Calculated properties

HSE06+D3(BJ) predicts that SnCuO$_2$ (C2/m, #12) has a net magnetization of 0.00 μ_B/atom.

HSE06 gives SnAg$_2$MgS$_4$ (I222, #23) a calculated band gap E$_g$ of 2.15 eV.

PET-OMat-S (machine-learned potential) predicts that Mn2HgS2Te (I-4m2) (remark: not the ground state) has a min. optical phonon freq. at Γ (imag. as negative) of 31.69 cm^-1.

r2SCAN predicts that CrNi3Te4 (R3m) (spins 120° spiral) (remark: doubtful) has an atomic volume of 22.7 Å3/atom.

PET-OMat-S (machine-learned potential) predicts that Zn$_2$Hg$_3$S$_5$ (I$\bar{4}$m2, #119) (uniaxial [001] strain of +0.5%) has an atomic volume of 24.1 Å3/atom.

r2SCAN+SOC predicts that AgPdTi$_2$ (Fm$\bar{3}$m, #225) has a density of states within about 0.2 eV of the Fermi energy of 1.014 states/eV per atom, a highest spin moment of any atom of 0.829 Bohr magnetons and a maximum absolute local orbital moment of 0.003 Bohr magnetons.

MACE-MPA-0+D3(BJ) (machine-learned potential) predicts that GeBiTe3 (P-31m) (remark: without LO-TO splitting) has a highest phonon wavenumber at q = 0 (without LO–TO splitting) of 266 cm^-1.

r2SCAN predicts that W$_2$CrTaC$_3$ (R3m, #160) (at a pressure of 12 GPa) has a density of states within about 0.2 eV of the Fermi energy of 0.489 states/eV per atom.